When an unsupported (10-10) nanosheet of 6 cation layers taken from the wurtzite polymorph of AlN (P6_3mc) (3×2 cell, bare, doped with 1 Y for Al per 92 Å² cell, dopants in the outermost cation layer) is calculated with PBEsol on r²SCAN+rVV10 geometries (remark: the same calculation in r2SCAN+rVV10 missed its lab check), the segregation energy relative to the middle of the film (negative = favorable) is -2.137 eV per Y.